Calculated properties

Compound & Space group & Case & Theory & Remark & Outward displacement from the ideal bulk position [Å] & Lateral atomic relaxation from the bulk-truncated position [Å] & q$_{Bader}$ [e] & Shortest fluorine-strontium distance [Å] \\
\hline
SrF2 & Fm-3m & (211) surface, fluorite-type structure, 15.4 Å slab, relaxed in the 1×1 cell, cut between atomic planes 1.18 Å apart, with Sr and F outermost on both sides, for the F atom 1.05 Å below the outermost atom & r2SCAN meta-GGA & the clean faces are a reconstruction, which may need heat to form & -0.03 & 0.15 & -0.86 & 2.423 \\